First-principles data

crystal  symmetry  case  theory  defect formation enthalpy ΔHf [eV]
Zn₃InAlO₆  R3m, No. 160  neutral native O interstitial (Oᵢ), 33-atom supercell, referenced to the pure elements  MACE-MPA-0 (machine-learned potential)  1.53